First-principles data

With HSE06 hybrid DFT, we obtain for the (Mg<sub>Hf</sub> + Ta<sub>Hf</sub>) complex in HfZrO<sub>4</sub> (hafnium zirconium oxide) [Pc] (polar orthorhombic phase, Hf and Zr in alternate (001) planes, charge 0, spin 1/2, about C1 symmetry, nucleus: Mg with 6 O at 2.08 to 2.29 Å, part of the defect, 2.1 Å from the atom with the most spin) (remark: the isotropic part lacks core polarization) a principal ²⁵Mg hyperfine value (smallest in size) of 2.25 MHz, a principal ²⁵Mg hyperfine value (middle in size) of 2.99 MHz and a principal ²⁵Mg hyperfine value (largest in size) of 3.03 MHz.